{"formula": "Mo3Co", "sg": "P4/mmm", "xc": "vdW-DF-C09", "heat of formation [eV atom⁻¹]": 0.17}
{"formula": "strontium copper oxide Sr2CuO3", "sg": "Immm", "xc": "GGA-PBE", "heat of formation [eV atom⁻¹]": -2.09}
{"formula": "yttrium lutetium oxide YLuO3", "sg": "P63/mmc", "xc": "MS2", "remark": "doubtful: it includes the strain energy of another functional's geometry", "heat of formation [eV atom⁻¹]": -3.76}
{"formula": "klockmannite CuSe", "case": "initial structure: P63/mmc", "xc": "rev-vdW-DF2", "remark": "doubtful: it includes the strain energy of another functional's geometry", "heat of formation [eV atom⁻¹]": -0.11, "experimental value": "formation enthalpy -39.5 kJ/mol (298 K)"}
{"formula": "calcium titanium tin oxide Ca2TiSnO6", "sg": "I4/m", "xc": "MACE-MPA-0 (machine-learned potential)", "heat of formation [eV atom⁻¹]": -2.81}
{"formula": "ordered Sn0.125Ge0.875", "sg": "Pmm2", "xc": "GGA-PBEsol", "heat of formation [eV atom⁻¹]": 0.02}
{"formula": "SiO2", "sg": "I41/amd", "xc": "PBE+D3", "heat of formation [eV atom⁻¹]": -2.66, "experimental value": "SiO2 (alpha quartz, P3121): formation enthalpy -910.7 kJ/mol, or -3.146 eV/atom (single crystal, 298.15 K)"}
{"formula": "L12 Ni3Ge", "sg": "Pm-3m", "xc": "revTPSS", "remark": "doubtful: it includes the strain energy of another functional's geometry", "heat of formation [eV atom⁻¹]": -0.37, "experimental value": "formation enthalpy -117 kJ/mol, or -0.303 eV/atom"}
{"formula": "intermetallic Ag3Sn4", "sg": "Amm2", "xc": "PET-MAD-S 1.6 (machine-learned potential)", "heat of formation [eV atom⁻¹]": 0.14}
{"formula": "In6TeO12", "sg": "R-3", "xc": "GGA-PBE", "remark": "doubtful: it includes the strain energy of another functional's geometry", "heat of formation [eV atom⁻¹]": -1.45}
{"formula": "NiSb3", "sg": "Im-3", "xc": "r²SCAN", "remark": "doubtful: it includes the strain energy of another functional's geometry", "heat of formation [eV atom⁻¹]": -0.13}
{"formula": "stannite-type Cu2ZnSiSe4", "xc": "DFT-LDA", "heat of formation [eV atom⁻¹]": -0.38}
{"formula": "intermetallic TiWCu2", "sg": "P4mm", "xc": "optB88-vdW", "remark": "doubtful: it includes the strain energy of another functional's geometry", "heat of formation [eV atom⁻¹]": 0.15}
{"formula": "B5Sb3As2", "sg": "Imm2", "xc": "r²SCAN", "heat of formation [eV atom⁻¹]": 0.20}
{"formula": "gallium scandium aluminum oxide GaScAl2O6", "sg": "Imm2", "xc": "GGA-PBEsol", "heat of formation [eV atom⁻¹]": -2.86}
{"formula": "Ag3In2CoO6", "sg": "C2/m", "xc": "GGA-PBEsol", "heat of formation [eV atom⁻¹]": -0.99}